{"compound": "amorphous InGaZnO4 of low density (5.53 g/cm³)", "system": "O atom (bonded to 2 In, 1 Ga and 1 Zn; to 1 In, 1 Ga and 1 Zn without the defect; 2.64 Å from the defect) at an O vacancy holding one H (charge +1; as H on metal; the missing O was bonded to 2 In and 1 Ga; nearest metals Ga at 2.0 Å, In at 2.1 Å, In at 2.7 Å, Ga at 3.0 Å and Zn at 3.3 Å)", "method": "r2SCAN", "remark": "such values missed their lab check; a learned potential made the glass", "NQCC C_Q for ¹⁷O [MHz]": -2.59, "asymmetry parameter of the nuclear quadrupole interaction": 0.13}